Compound & Symmetry & System & Functional & Result \\
\hline
Pt$_2$Ga & Pnma, #62 & - & r²SCAN & ρλ along the worst axis 26.7 ×10⁻¹⁶ Ω m² \\
Bi$_4$MgO$_9$ & P2/c, #13 & - & r²SCAN & mean atomic volume 14 Å3/atom \\
EuB$_4$O$_7$ & Pmn2$_1$, #31 & Eu-151 Moessbauer spectrometry & r²SCAN & isomeric shift of Eu referred to EuF$_3$ -15.1 mm/s; quadrupolar coupling constant at the Eu nucleus 8.05 mm/s; principal component of the electric field gradient at the europium site 6.40 ×10²¹ V/m²; Eu-site field-gradient asymmetry parameter 0.83 \\
Li2CuRuF8 & Cmmm & - & r²SCAN & mean atomic volume 11 Å3/atom \\
FeBO3 & Pnma & - & r²SCAN+U & elastic tensor component C$_{44}$ 136 GPa; elastic tensor component C$_{55}$ 89.7 GPa; elastic tensor component C$_{66}$ 76.8 GPa \\
TeSe3O9 & Cc & - & r²SCAN & elastic shear modulus 19.3 GPa; modulus of elasticity in tension 44.7 GPa; negative ratio of transverse to axial strain 0.16; volumetric mass density 4.37 g/cm^3; B 19.9 GPa; universal elastic anisotropy (A$_U$) 1.6 \\
NaReBr$_6$ & C2/m, #12 & - & r²SCAN+rVV10 & average Na Bader charge 0.87 e; average Re Bader charge 1.58 e; average Br Bader charge -0.41 e \\
Y$_8$BiAs$_3$Te$_4$ & R-3m, #166 & - & r²SCAN+rVV10 & ρλ along the worst axis 38.4 ×10⁻¹⁶ Ω m² \\
Sc4Fe7Ge6 & Im-3m & - & r²SCAN & imaginary dielectric function ε$_2$ (interband only) at 3 eV 13; imaginary dielectric function ε$_2$ (interband only) at 5 eV 10 \\
La$_2$Pt$_4$GeP$_3$ & P-4m2, #115 & - & r²SCAN & computed energy gap 0.0 eV \\
Rb$_2$CdNp$_3$O$_{12}$ & P-1, #2 & - & r²SCAN+U & total magnetic moment per atom 0.1 μ_B/atom \\
Fe5Co2 & R-3m & - & r²SCAN & Co atomic magnetic moment μ(Co) 1.94 Bohr magnetons \\
C$_7$H$_6$HgI$_2$N$_2$ & P2$_1$/c, #14 & - & r²SCAN+rVV10 & 5d-projected electron count per Hg site in the occupied bands 9.9; occupied Hg 5d band centre relative to the VBM -6.12 eV; 2p-projected electron count per C site in the occupied bands 2.8; occupied C 2p band centre relative to the VBM -4.81 eV; 2p-projected electron count per N site in the occupied bands 3.7; occupied N 2p band centre relative to the VBM -5.62 eV \\
Ba$_4$PtZn$_3$ & Pmm2, #25 & - & r²SCAN & mean atomic volume 34 Å3/atom \\
Pt$_2$AgZn & R-3m, #166 & - & r²SCAN & partial DOS of Pt 5d states at E$_F$ per eV and Pt atom 0.56; partial DOS of Ag 4d states at E$_F$ per eV and Ag atom 0.042; partial DOS of Zn 3d states at E$_F$ per eV and Zn atom 0.008 \\
Ba3ScSn2O9 & P-3m1 & - & r²SCAN & elastic tensor component C$_{11}$ 251 GPa; elastic tensor component C$_{12}$ 90.2 GPa; elastic tensor component C$_{13}$ 95.0 GPa; elastic tensor component C$_{33}$ 254 GPa; elastic tensor component C$_{44}$ 87.2 GPa; elastic tensor component C$_{14}$ -5.9 GPa \\